DFT results

With r2SCAN, we obtain for an O atom (bonded to 1 In and 2 Ga; 3.05 Å from the defect) at interstitial H (charge -1; as H on metal; nearest metals Zn at 1.7 Å, Zn at 1.8 Å, In at 3.1 Å, In at 3.4 Å and Zn at 3.7 Å) in amorphous InGaZnO4 with a low mass density of 5.24 g cm⁻³ (remark: not checked against measurements; a learned potential made the glass; the structure isn't a minimum in HSE06; usually not the lowest form at this charge; includes a lasting rearrangement of the glass; without the cell's charged background, about 0.2 eV higher per unit of positive charge; with the core hole its sign may differ) an initial-state O 1s core-level shift (CLS) from the mean O binding energy in the defect-free film of 0.41 eV and a change in the atom's initial-state O 1s binding energy on introducing the defect of 0.00 eV.